DFT results

We ran r2SCAN+rVV10 on ThLa$_{2}$ [I4/mmm] and found that its shear modulus μ is 22 GPa and its elastic modulus is 54 GPa.
We ran r2SCAN+D4 on TiRh$_{2}$Te$_{6}$ [P-3m1] and found that its magnetic moment is 0.00 μ_B/atom.